{"compound": "K2TaNbO6", "space_group": "Fm-3m", "method": "RPA@r2SCAN", "alloy formation enthalpy from the Pm3̄m parent compounds KTaO₃ and KNbO₃ [meV atom⁻¹]": -1.208}